Calculated properties

[hybrid DFT (HSE06)] thallium gallium fluoride (TlGaF6) (R-3), (0001) biaxial strain, ε = -1.5%: mean electron mass = 0.54 m_e
[rMS-RPBEl] InTeBr (C2/m): mean electron mass = 0.47 m_e
[PBEsol+D3(BJ)] C14H8S6 (P21/c), under 3 GPa: mean electron mass = 1.76 m_e
[hybrid DFT (HSE06)] AgCdAlTe3 (Cm), +1.6% biaxial strain in the (001) plane: mean electron mass = 0.13 m_e
[HSE12] ZnBe3Te3S (Imm2), Cm ordering, 42% unlike pairs: mean electron mass = 0.33 m_e
[hybrid DFT (HSE06)] Al2In2CaSrTe8 (P422): mean electron mass = 0.23 m_e
[DFT-LDA] lead iodide (PbI2), nanosheet, in-plane strain: +1%, biaxial: mean electron mass = 0.23 m_e
[rVV10] C10H7I2NO3S (P-1): mean electron mass = 6.80 m_e
[rev-vdW-DF2] anorpiment (As2S3), under 1 GPa: mean electron mass = 0.55 m_e
[DFT (PBEsol)] cesium scandium cadmium chloride (CsScCdCl6) (P312) (remark: doubtful): mean electron mass = 1.51 m_e
[DFT (PBEsol)] ZrFeBiSrO6 (R3) (remark: not the ground state; doubtful: two programs disagree under PBEsol): mean electron mass = 3.56 m_e
[rVV10] C6H6F8O6 (C2/c), under 2 GPa: mean electron mass = 2.94 m_e